At the revPBE level, cubic Zr₃Sc (Pm3̄m, No. 221) shows a mean Fermi velocity of 3.069 10⁵ m/s.